Computed values

HSE06+D3(BJ) predicts that an ultrathin sheet of Sb₆S₄Se₂Te₃ (Cm) (2-layer slab) (remark: doubtful) has an electron affinity of 4.27 eV.

DFT (PBEsol) predicts that a (100) slab of Cs₃Ag₂Cl₃Br₂ (I4/mmm) (film 5.1 angstroms in thickness) has an electron affinity of 2.56 eV.

WC gives a (010) slab of NaO₂Br (P2₁/c) (film 11.3 angstroms in thickness) an electron affinity of 2.18 eV.

DFT (r2SCAN) gives a (001) slab of NiSiO₃ (C2/c) (film 7.3 angstroms in thickness) (remark: doubtful: the cells may differ in a second way, such as a distortion that only some of them made, so their differences needn't come from the stated change) an electron affinity of 5.03 eV.